Calculated properties

LDA predicts that the RhPd3 (1 0 0) surface (space group No. 139) (7.7 Å thick) (remark: doubtful: the average over energy may be far from the value at the Fermi level itself, and can even change the other way) has a density of states within about 0.2 eV of the Fermi level of 1.928 states/eV per atom.
r2SCAN+rVV10 predicts that a Cl atom occupying a F lattice site in LuF3 (lutetium(III) fluoride) (space group No. 221) (1 of 24 replaced) has a computed widest gap near the Fermi level of 6.356 eV and a computed gap between filled and empty levels of 6.356 eV.
HSE predicts that InGa3Al2AsSb5 (space group No. 1) has a formation energy of -0.28 eV/atom.
HISS+SOC predicts that the Cd4S3Te (11-20) surface (space group No. 160) (4.2 Å thick) has a computed band gap of 3.29 eV.
HSE gives the BeZn2SeTe2 (11-20) surface (space group No. 156) (10.2 Å thick) a computed band gap of 2.73 eV.
HSE predicts that the Ti2TaCo3 (0 0 1) surface (space group No. 74) (5.9 Å thick) has a computed band gap of 0.00 eV.
HSE predicts that HgAlBSnO6 (space group No. 146) has a mean electron effective mass of 0.35 m_e.
vdW-DF2 predicts that the neutral Sb vacancy (next to 1 Al and 3 In) in InAlSb2 (space group No. 160) (supercell size: 32 atoms, reference: pure elements) (remark: doubtful: it includes the strain energy of another functional's geometry) has a formation energy of 0.81 eV.